Computed values

When the etch step (*O)2Si(OH)2 + H2O(g) → (*O)Si(OH)3 + *OH (H2O breaking the Si-O back bond; once the site has reacted with 1 H2O) on a-SiO2 slab carrying 1.4 free OH per nm² of surface (Si site, reactant r(Si-O) = 1.61, 1.62, 1.63, 1.63 Å, rupture of the 1.63 Å bond, A_cell = 1.45 nm²) is calculated with HSE06-D3(BJ)//r²SCAN+rVV10 with a CCSD(T) cluster correction (remark: not checked against measurements; one patch of a glass that a learned potential made; one site of one small amorphous model; the surface is metastable, as it has a lower form), the E_ads of the reactant (negative if bound) is -0.57 eV and the energy of reaction (infinitely separated reactants to product) is -0.15 eV.